{"compound": "B11 ZrAg", "method": "r2SCAN meta-GGA", "density of states N(E) averaged over approximately EF ± 0.2 eV [states/eV per atom]": 0.539, "Fermi velocity averaged over the Fermi surface [10⁵ m/s]": 5.048}